At the DFT-r2SCAN level, triclinic Cu2 O6 Rh1 Ti1 (P-1) (remark: the magnetic order is undecided) shows a net magnetization of 0.00 Bohr magnetons per atom. At the DFT-r2SCAN level, rhombohedral Gd1 La4 O7 (R-3m) (remark: the magnetic order is undecided) shows a net magnetization of 0.67 Bohr magnetons per atom.